bare (111)-oriented iridium surface, C atom (in C11H10Co2O5; bonded to O and Co; one of 3 alike) of the adsorbed product of the step CCTBA → CO* + C11H10Co2O5* (CCTBA dissociates at its Co-C bond), coverage 0.98 per nm²
functional: r2SCAN ΔSCF on r2SCAN+rVV10 geometries
remark: not checked against measurements; the product may have lower forms; a charge-transfer final state, so the main line may lie higher
core-level C 1s binding-energy shift (relative to C bonded to O and Co in gaseous CCTBA, a mean over 6 such atoms, after adding the adsorbate-free surface's work function): -1.47 eV
final-state (screening) part of the C 1s shift (relative to C bonded to O and Co in gaseous CCTBA, a mean over 6 such atoms, after adding the adsorbate-free surface's work function): -1.93 eV

monoclinic hafnium(IV) oxide (P2_1/c), Os-on-Hf substitution (Os(Hf)), charge -1, spin 1/2, about C1 symmetry, nucleus: Os with 6 O at 2.01 to 2.21 Å, part of the defect and with the most spin
functional: HSE
net spin within the atom's Voronoi cell: 0.820 electrons
atomic s spin population ρ_s (PAW sphere): 0.047 electrons
p-orbital spin population in the atom's PAW sphere: 0.006 electrons
d contribution to the site's PAW-sphere spin magnetisation: 0.797 electrons
f-electron spin density integrated over the atomic PAW sphere: -0.003 electrons

wet-etch cleavage of the B–N linkage in B(NH2)(OH)–NHB(NH2)2 by HF in aqueous solution, a cluster model for boron nitride, 3 further explicit waters, etchant at 1 mol/L, associative path
functional: r2SCAN-D4/SMD//B3LYP-D4
remark: this method missed its lab check
Gibbs free energy of the product complex relative to the separated reactants at 25 °C: -59.4 kJ mol⁻¹

α-cristobalite SiO2(101) with 4.9 single silanols per nm², surface O atom (bonded to Si, and to Si of the adsorbate; accepting an H bond from O; 0.1 Å above the adsorbate-free surface's top heavy atom) beside the adsorbed product of the step O-SiH(NMe2)2* + O3 → O-Si(NMe2)2(OOOH)* (earlier: SiH(NMe2)3 binds at O-H and loses NMe2 as HNMe2), coverage 0.61 per nm²
functional: r2SCAN ΔSCF on r2SCAN+rVV10 geometries
remark: its lab check passed, but had no case like this; the product may have lower forms
O 1s binding energy (referenced to the vacuum level of the adsorbate-free surface, calibrated to one measured line): 538.16 eV
XPS chemical shift of O 1s from the substrate component: 0.18 eV
ΔBE_initial(O 1s) vs. substrate peak: 0.26 eV
relaxation contribution to the O 1s chemical shift with respect to the substrate peak: -0.08 eV

amorphous InGaO_x (In/Ga = 2/1), Ga atom (bonded to 5 O at 1.91 to 2.01 Å), defect-free, quenched sample 7
functional: r²SCAN
remark: such values missed their lab check; a learned potential made the glass
C_Q(⁷¹Ga): 24.1 MHz
quadrupolar asymmetry: 0.27

initially adsorbate-free Mo(110) slab with Cl added at an areal density of 7.2 nm⁻², recoil ejection of MoCl2 from the surface, kick along the outward normal to the group MoCl2 as a whole with ligands that it shared with its neighbours, which has 10 Mo-Mo and 4 Cl-Mo bonds to the surface and whose Mo lies 1.90 Å below the highest atom, 0.84 nm² cell at 0 K
functional: r²SCAN
mean molybdenum-molybdenum bond length to the surface before the kick: 2.90 angstrom
mean Cl–Mo anchoring bond length, pre-kick: 2.52 angstrom
mean Mo-Cl bond length within the group before the kick: 2.67 angstrom
net charge of the group from Bader analysis before the impulse: -0.92 e
Bader partial charge on the recoil molybdenum atom before it is kicked: 0.24 e
average QTAIM charge of the Mo atoms directly bonded to it before the impulse: 0.16 e

aqueous reaction Si(OH)3-NHSiH3 + HF2⁻ (Si–N scission, SiN_x cluster model), no further explicit waters, etchant at 1 mol/L, associative path
functional: ωB97M-V/SMD//B3LYP-D4
remark: this method missed its lab check; with so few waters the separated reactants lie too high, so the etchant seems too reactive
Gibbs free energy of the product complex relative to the separated reactants at 25 °C: -48.1 kJ mol⁻¹

amorphous In-Ga oxide (In:Ga = 1:2), O atom (bonded to 3 Ga; 2.47 Å from the defect) at interstitial H (charge +1; as a hydroxyl; nearest metals Ga at 2.4 Å, In at 2.6 Å, Ga at 3.1 Å, Ga at 3.2 Å and In at 3.2 Å)
functional: r²SCAN
remark: such values missed their lab check; a learned potential made the glass; includes a lasting rearrangement of the glass
¹⁷O quadrupolar coupling constant C_Q: 4.91 MHz
quadrupolar asymmetry: 0.69